Simulation summary

1. the reaction HCOOH* → CHOH* + O* on Ru(10-15) precovered with 0.6 cymene per nm², 1.69 nm² cell, cymene: p-cymene: RPBE//rev-vdW-DF2 (remark: the barrier may be far too high, as the path may not begin at the reactant's lowest pose; the search may have missed a lower arrangement of the layer; any barrier to entering the layer is left out) energy of the transition state relative to the gas-phase reactant 0.39 eV
2. scission of SiH3CH3* into CH3* and SiH3* on Si-terminated MoSi2 (112) in its tetragonal form, precovered with 5.6 I atoms per nm², 1.24 nm² cell: optB88-vdW//rev-vdW-DF2 (remark: the same calculation in rev-vdW-DF2 missed its lab check on clean surfaces' barriers; the barrier may be far too high, as the path may not begin at the reactant's lowest pose; the surface itself rearranges; the layer rearranges into a higher form than its reference, and a lower one may exist; the search may have missed a lower arrangement of the layer) energy of the transition state relative to the gas-phase reactant 2.00 eV
3. the reaction SiCl4* → SiCl3* + Cl* on Ni-terminated δ-Ni2Si(100) (axes b < a < c) precovered with 2.9 PF3 per nm², 1.05 nm² cell: optB88-vdW//rev-vdW-DF2 (remark: the same calculation in rev-vdW-DF2 missed its lab check on clean surfaces' barriers; the layer rearranges into a higher form than its reference, and a lower one may exist; any barrier to entering the layer is left out; the saddle is mainly another motion than the bond's breaking) energy of the transition state relative to the gas-phase reactant -0.35 eV
4. reaction Co(acac)3* → Co(CH3C(O)CHC(CH2)O)(acac)2* + H* on Co/Si-terminated CoSi(100) precovered with 1.3 acac per nm², 1.56 nm² cell, acac: acetylacetonate: rev-vdW-DF2 (remark: this method missed its lab check on clean surfaces' barriers; any barrier to entering the layer is left out) energy of the transition state relative to the gas-phase reactant -0.10 eV
5. MoO2Cl2* dissociation to MoOCl2* + O* on Al/Mo(110) with 14.3 Al atoms/nm², 1.12 nm² cell: optB88-vdW//rev-vdW-DF2 (remark: the same calculation in rev-vdW-DF2 missed its lab check on clean surfaces' barriers) energy of the transition state relative to the gas-phase reactant -3.24 eV, energy of the transition state less that on the clean surface, both relative to the gas 1.47 eV
6. the reaction SiH3Cl* → SiH2Cl* + H* on Si-terminated CoSi2(111) precovered with 2.7 Me-amd per nm², 1.49 nm² cell, Me-amd: N,N'-dimethylacetamidinate: r2SCAN+rVV10//rev-vdW-DF2 (remark: the same calculation in rev-vdW-DF2 missed its lab check on clean surfaces' barriers; the layer has a lower arrangement that the search missed; any barrier to entering the layer is left out; DFT didn't follow the whole path) energy of the transition state relative to the gas-phase reactant -0.19 eV
7. conversion of surface-bound CH3CH2OH to surface-bound CH3CHOH and one H adatom on Rh(111) with acac preadsorbed at an areal density of 1.9 nm⁻², 1.57 nm² cell, acac: acetylacetonate: r2SCAN+rVV10//rev-vdW-DF2 (remark: the same calculation in rev-vdW-DF2 missed its lab check on clean surfaces' barriers; any barrier to entering the layer is left out; the slab's lower magnetic state isn't used) energy of the transition state relative to the gas-phase reactant -0.24 eV
8. reaction Ir(C2H4)2(Cp)* → Ir(C2H4)2* + (Cp)* on Ir(211): optB88-vdW//rev-vdW-DF2 (remark: the same calculation in rev-vdW-DF2 missed its lab check; the saddle has no imaginary mode on a rigid slab; it probably has a faster way to split) energy of the transition state relative to the gas-phase reactant -4.70 eV
9. SiH3Cl* dissociation into SiH2Cl* and H* on Si-terminated Mo3Si(110) with 17.0 preadsorbed O atoms per nm², 1.35 nm² cell: optB88-vdW//rev-vdW-DF2 (remark: the same calculation in rev-vdW-DF2 missed its lab check on clean surfaces' barriers; the layer has a lower arrangement that the search missed; the surface itself rearranges; counts from the reactant's rearranged layer; the top may be too high, as its layer is in a higher form than the reactant's; the search may have missed a lower arrangement of the layer; may include a further rebuilding of the surface; only an estimate, as no saddle converged) energy of the transition state relative to the gas-phase reactant 3.90 eV
10. Si3H8* → SiH3SiH2SiH2* + H* over Si-terminated NiSi2(111) in the presence of 5.2 CH2CHCH2 per nm², 1.15 nm² cell: optB88-vdW//rev-vdW-DF2 (remark: the same calculation in rev-vdW-DF2 missed its lab check on clean surfaces' barriers; the layer has a lower arrangement that the search missed; the surface itself rearranges; the search may have missed a lower arrangement of the layer; the barrier may be too low, as DFT didn't follow the whole path) energy of the transition state relative to the gas-phase reactant 1.45 eV
11. the reaction Al(CH3CH(CH2)CH3)2(hfac)* → Al(CH3CH(CH2)CH3)2* + hfac* on Al/Cu-terminated θ-CuAl2(101), hfac: hexafluoroacetylacetonate: RPBE//rev-vdW-DF2 (remark: the surface itself rearranges; DFT didn't follow the whole path) energy of the transition state relative to the gas-phase reactant 1.09 eV
12. reaction Rh(CH2CHCH2)(CO)2* → Rh(CH2CCH2)(CO)2* + H* on Si-terminated MnP-type RhSi(011) (axes b < a < c) precovered with 12.6 H per nm², 1.58 nm² cell: RPBE//rev-vdW-DF2 (remark: the layer rearranges into a higher form than its reference, and a lower one may exist; the barrier may be too low, as DFT didn't follow the whole path) energy of the transition state relative to the gas-phase reactant 2.29 eV, energy of the transition state less that on the clean surface, both relative to the gas 1.60 eV
13. reaction Ti(N(CH3)2)2Cl2* → Ti(N(CH3)2)2Cl* + Cl* on Al-terminated γ-TiAl(110) precovered with 6.6 H per nm², 1.37 nm² cell: r2SCAN+rVV10//rev-vdW-DF2 (remark: the same calculation in rev-vdW-DF2 missed its lab check on clean surfaces' barriers; the energy of spin polarization is rev-vdW-DF2's; counts from the reactant's rearranged layer; the slab's lower magnetic state isn't used) energy of the transition state relative to the gas-phase reactant -2.19 eV, energy of the transition state less that on the clean surface, both relative to the gas -0.32 eV
14. scission of Si3H8* into SiH3SiH2* and SiH3* on Si-terminated TiSi2 (111) in the C54 structure, precovered with 5.9 I atoms per nm², 1.36 nm² cell: r2SCAN+rVV10//rev-vdW-DF2 (remark: the same calculation in rev-vdW-DF2 missed its lab check on clean surfaces' barriers; the layer has a lower arrangement that the search missed; the layer rearranges into a higher form than its reference, and a lower one may exist) energy of the transition state relative to the gas-phase reactant 0.80 eV
15. transfer of one chlorine atom from Al(CH3)2Cl* to the surface, leaving Al(CH3)2*, on IrAl(110) (Al/Ir-terminated, 7.8 preadsorbed CH3/nm²), 1.02 nm² cell: RPBE//rev-vdW-DF2 (remark: the surface itself rearranges; the layer rearranges into a higher form than its reference, and a lower one may exist) energy of the transition state relative to the gas-phase reactant 3.73 eV
16. SiH3CH3* dissociation into SiH2CH3* and H* on the Si-terminated (112) surface of tetragonal WSi2 with 16.9 preadsorbed F atoms per nm², 1.24 nm² cell: optB88-vdW//rev-vdW-DF2 (remark: the same calculation in rev-vdW-DF2 missed its lab check on clean surfaces' barriers; the layer has a lower arrangement that the search missed; the surface itself rearranges; counts from the reactant's rearranged layer; the top may be too high, as its layer is in a higher form than the reactant's; may include a further rebuilding of the surface) energy of the transition state relative to the gas-phase reactant 1.42 eV